With r2SCAN+rVV10, we obtain for the band of the antisymmetric deformation of CH3 bonded to Si (mixed with the antisymmetric deformation of CH3 bonded to Al; 4 modes per cell) at the reacting site after the step SiMe3* → SiMe2* + Me* (earlier: SiMe3(NMe2) dissociates at its bond to NMe2) on clean (111) surface of aluminum (1.1 nm² supercell) (remark: such values missed their lab check in r2SCAN+rVV10; the product may have lower forms) a lower end of the band's harmonic frequency range of 1422 1/cm and a harmonic frequency ω of the band's highest-frequency mode of 1444 1/cm.
Calculations on a near-interface interstitial H atom in the HfO₂-on-GaN(0001) stack (interface 2: N-polar GaN (0001̄) vs. amorphous HfO₂, site 4.6 Å inside the HfO₂, bonded to 1 O when charged +1, to 3 Hf when charged -1, Fermi level at the GaN valence-band top, with respect to H₂ molecules) with DFT-HSE06 (remark: one site in one model; the H stays a proton, with its electrons on the stack's own atoms; not converged with the cell's size; not checked against measurements) yield an E_f (q = 0) of 1.21 eV.
Calculations on the addition reaction MoO₂(acac)2 + CH₃OH → MoO(CH₃O)(acac)2(OH) in the gas phase (acac: acetylacetonate) with PBE0-D3(BJ)//ωB97X-D3(BJ) (remark: not checked against measurements; part of the path wasn't followed, so the barrier may be higher) yield a H(TS) − H(separated reactants) at 298 K on the singlet (S = 0) surface of 89.5 kJ/mol.
Calculations on the band of the antisymmetric deformation of CH3 bonded to Si (6 modes per cell) at the reacting site after the step SiMe3Cl → SiMe3* + Cl* on bare (100) surface of TiN (1.2 nm² supercell) with rev-vdW-DF2 (remark: not checked against measurements; the product may have lower forms) yield an integrated IR absorption intensity per cell, polarised along the surface normal of 3.7 km/mol.
Calculations on the gas-phase dissociation ZrCl(NMe2)2⁺ → ZrCl(NMe2) + NMe2⁺ (rearranged) with ωB97M-V//ωB97X-D3(BJ) (remark: not checked against measurements; a ground state's spin is unsure) yield a dissociation energy at 0 K of 3.85 eV.
With DFT-HSE06, we obtain for an O vacancy near the o-HfO₂(100)/a-SiO₂ interface (depth 5.8 Å in o-HfO₂ (from interface 1), 3-fold Hf-coordinated site) (remark: one site in one model; this method missed its lab check) an optical (+2 → +1) transition level above the o-HfO₂ VBM of 4.92 eV, an ionic relaxation energy in charge state +1 after a vertical transition from charge state +2 of 1.25 eV, an optical (+1 → +2) transition level above the o-HfO₂ VBM of 2.40 eV, an ionic relaxation energy in charge state +2 after a vertical transition from charge state +1 of 1.26 eV and a mass-weighted structural difference between the equilibrium geometries in charge states +2 and +1 of 4.5 amu^½ Å.
With r2SCAN-D4//ωB97X-D3(BJ), we obtain for the gas-phase dissociative ionization e⁻ + CoCp(CO)(NCMe) → Co(CO)(NCMe)⁺ + Cp + 2 e⁻ (NCMe: acetonitrile) (remark: not checked against measurements; a ground state's spin is unsure) a reaction threshold energy from thermochemistry at 0 K of 9.01 eV.
With transition-state theory with Eckart tunneling on ωB97M-V//ωB97X-D3(BJ), we obtain for the gas-phase protolysis Hf(N(CH3)2)3Cp + N2H4 → Hf(N(CH3)2)3(NH2NH) + CpH (remark: this method missed its lab check on rates) a log10(k∞/k_coll) at 100 °C of -17.5, a log10(k∞/k_coll) at 200 °C of -15.1, a log10(k∞/k_coll) at 300 °C of -13.5 and a log10(k∞/k_coll) at 400 °C of -12.4.
Calculations on the surface reaction Al(N(CH₃)₂)2Cl(ads) → Al(N(CH₃)₂)2(ads) + Cl(ads) on RuAl(110) with mixed Al/Ru termination with optB88-vdW//rev-vdW-DF2 (remark: the same calculation in rev-vdW-DF2 missed its lab check; the top lies below the separated reactants or products) yield a forward barrier Ea,fwd, referenced to the adsorbed reactant of 0.45 eV and an Ea,app (from the gas-phase reactant) of -2.53 eV.
Calculations on Sn on C's site next to a vacancy of C in C [Fd-3m] (charge +1, spin 1/2, about C2h symmetry, nucleus: C with 4 C at 1.54 to 1.55 Å, 2.41 Å from the atom with the most spin, mean of 2 alike) with r2SCAN on HSE06 geometries yield a site spin magnetisation (Voronoi-cell integration) of 0.019 electrons.
With rev-vdW-DF2, we obtain for solid Al2Mg(acac)4(OiPr)4 (molecular crystal, space group Ccce, 2 formula units per primitive cell) a density of 1.250 g/cm³, a lattice constant along the shortest cell axis of 14.468 Å, a length of the second-longest crystallographic axis of 15.008 Å and a max(a, b, c) of 17.396 Å.
With rev-vdW-DF2, we obtain for an ordered monolayer of the thiol C6H6S (R-SH → RS* + ½ H2, R = phenyl) on bare WC(0001), ending in W (packing density 3.9 molecules/nm², 2 per supercell) (remark: this kind of calculation missed its lab check; such tilts were far too large; a ring has leant over, and binds through its carbons) a mean tilt angle θ of the tails relative to the surface normal of 39.5 degrees.
With r2SCAN on HSE06 geometries, we obtain for the Si–Ca complex (Si_{Al}–Ca_{Al}) in wurtzite AlN [P6₃mc, #186] (charge +1, spin 1/2, about C1 symmetry, nucleus: N with 4 Al at 1.86 to 1.91 Å, 2.79 Å from the atom with the most spin) a ¹⁴N NQCC of -0.12 MHz and a site spin magnetisation (Voronoi-cell integration) of 0.067 electrons.
Calculations on an O atom (bonded to 2 In and 1 Ga; 3.71 Å from the defect) at interstitial H (charge +1; as a hydroxyl; nearest metals Ga at 2.4 Å, In at 2.5 Å, Ga at 2.5 Å, Ga at 2.8 Å and Ga at 3.0 Å) in amorphous In-Ga-Zn oxide (In:Ga:Zn = 2:3:1) with LAK on r2SCAN geometries (remark: such values missed their lab check; a learned potential made the glass; includes a lasting rearrangement of the glass) yield an oxygen-17 quadrupolar coupling C_Q of 5.79 MHz.
Calculations on oxidation by aqueous HO₂⁻ of the Si–H bond in silicon modeled as a SiH(SiH₃)F–H cluster (3 additional explicit water molecules, 1 M etchant, stepwise oxidation) with PBE0-D3(BJ)/SMD//B3LYP-D4 (remark: this method missed its lab check) yield a ΔG‡ at 25 °C (maximum rise in G from the reactants or any prior minimum) of 49.4 kJ/mol and a log10 k (Eyring, per bond, k in s⁻¹, 25 °C, 1 M etchant) of 4.1.
With DFT-r2SCAN, we obtain for the Y–Si complex (Y_{Hf}–Si_{Hf}) in monoclinic HfO₂ [P2₁/c, #14] (net charge -1 e) (remark: such values missed their lab check, which had only other elements) a defect-induced change in the 4f binding energy of one hafnium atom 2.5 Å from the center of the defect (initial-state model, relative to the perfect crystal) of -0.09 eV, a defect-induced change in the 4f binding energy of one hafnium atom 4.6 Å from the center of the defect (initial-state model, relative to the perfect crystal) of -0.43 eV and a defect-induced change in the 4f binding energy of one hafnium atom 4.7 Å from the center of the defect (initial-state model, relative to the perfect crystal) of -0.01 eV.